DFT results

[HSE06] BaHfSe2S (Pnma): computed direct band gap = 1.43 eV, computed band gap including spin-orbit coupling = 1.37 eV
[HSE06] Cd4AuAl(BF4)4F12 (P-1): computed direct band gap = 3.64 eV, computed band gap including spin-orbit coupling = 3.69 eV
[HSE06] Ca2TeS (P63/mmc): computed direct band gap = 3.09 eV, computed band gap including spin-orbit coupling = 1.85 eV
[r2SCAN+rVV10] CaMg2Se3 (P-3m1): computed direct band gap = 3.31 eV